Calculated properties

Q: What does PBEsol give for the (100) Ir₂Mg₂Si surface in P4/mbm, no. 127 (12.2 Å thick)?
A: The specific surface energy is 1.96 J/m2.

Q: What does rev-vdW-DF2 give for the (010) surface of PbCdSn2Te4 in C2/m (6.6 Å film) (remark: doubtful: it includes the strain energy of another functional's geometry)?
A: The specific surface energy is 0.48 J/m2.

Q: What does PBEsol+SOC give for the (101̄0) PbAgPr surface in P6₃mc, no. 186 (8.4 Å thick) (remark: not the ground state)?
A: The specific surface energy is 1.16 J/m2.

Q: What does r2SCAN give for the (100) surface of CdHg2SeTe2 in Cmc21 (20.2 Å film)?
A: The specific surface energy is 0.12 J/m2.

Task: estimate the HSEsol+SOC result for the (010) surface of AgBi2O3F in P21/m (8.9 Å film) (remark: doubtful: it includes the strain energy of another functional's geometry).
Answer: specific surface energy 0.35 J/m2

Task: estimate the HSE06 result for the (112̄0) AuTi₄AsN₂ surface in P6̄m2, no. 187 (4.6 Å thick) (remark: doubtful: it includes the strain energy of another functional's geometry).
Answer: specific surface energy 1.82 J/m2

Task: estimate the r2SCAN+rVV10 result for the (110) Ag₃RuSc₄ surface in P4/mmm, no. 123 (11.5 Å thick).
Answer: specific surface energy 1.60 J/m2

Q: What does revTPSS give for the (100) GeO₂ surface in Pnma, no. 62 (4.8 Å thick) (remark: doubtful: it includes the strain energy of another functional's geometry)?
A: The specific surface energy is 0.78 J/m2.

Q: What does HSE06 give for the (010) HfIn₂SiO₇ surface in Cm, no. 8 (13.2 Å thick)?
A: The specific surface energy is 1.04 J/m2.

Task: estimate the PET-OMat-S (machine-learned potential) result for the (111) L12 Pd₃V surface (6.6 Å thick).
Answer: specific surface energy 1.49 J/m2

Q: What does HSE12s give for the (110) In₃Sr₂Ba surface in P4/mmm, no. 123 (8.6 Å thick) (remark: doubtful: it includes the strain energy of another functional's geometry)?
A: The specific surface energy is 0.53 J/m2.

Q: What does MACE-MPA-0 (machine-learned potential) give for the (101̄0) Al₅Si surface in P6̄2m, no. 189 (12.7 Å thick)?
A: The specific surface energy is 0.85 J/m2.

Q: What does PBEsol give for the (112̄0) RhLiRbF₆ surface in P312, no. 149 (10.5 Å thick)?
A: The specific surface energy is 0.75 J/m2.

Task: estimate the r2SCAN result for the (001) PdSrSi surface in P2₁3, no. 198 (6.5 Å thick).
Answer: specific surface energy 1.10 J/m2

Task: estimate the HSE03+SOC result for the (112̄0) PdBaGe₂ surface in R3̄m, no. 166 (6.4 Å thick) (remark: doubtful: it includes the strain energy of another functional's geometry).
Answer: specific surface energy 0.68 J/m2

Task: estimate the rev-vdW-DF2 result for the (100) InZn₂Au₂ surface in P4/mbm, no. 127 (7.8 Å thick) (remark: doubtful: it includes the strain energy of another functional's geometry).
Answer: specific surface energy 0.86 J/m2

Q: What does HSE06 give for the (010) Pd₃Ti₂ surface in Cmcm, no. 63 (7.0 Å thick) (remark: doubtful: it includes the strain energy of another functional's geometry)?
A: The specific surface energy is 1.70 J/m2.

Task: estimate the HSE06 result for the (010) Sn₄InSr surface in Immm, no. 71 (10.5 Å thick) (remark: doubtful: it includes the strain energy of another functional's geometry).
Answer: specific surface energy 0.60 J/m2

Q: What does HSE06 give for the (101̄1) Nb₃N₂ surface in R3̄c, no. 167 (4.3 Å thick) (remark: doubtful: it includes the strain energy of another functional's geometry)?
A: The specific surface energy is 2.42 J/m2.

Q: What does BEEF-vdW give for the (112̄0) InTiHfN surface in P3̄m1, no. 164 (7.9 Å thick) (remark: doubtful: it includes the strain energy of another functional's geometry)?
A: The specific surface energy is 1.76 J/m2.

Q: What does HSE12s give for the (001) NiPt₃Ta surface in C2/c, no. 15 (8.9 Å thick) (remark: doubtful: it includes the strain energy of another functional's geometry)?
A: The specific surface energy is 2.19 J/m2.

Task: estimate the r2SCAN result for the (110) surface of Sc2TiZn3 in P4/mmm (9.1 Å film).
Answer: specific surface energy 1.57 J/m2

Q: What does HISS give for the (101̄0) Sn₃Pb₃S₂Se₄ surface in P3̄m1, no. 164 (7.3 Å thick) (remark: doubtful: it includes the strain energy of another functional's geometry)?
A: The specific surface energy is 0.23 J/m2.

Task: estimate the HSE06 result for the (112̄0) RuLa₂Si surface in R3m, no. 160 (6.3 Å thick) (remark: doubtful: it includes the strain energy of another functional's geometry).
Answer: specific surface energy 0.94 J/m2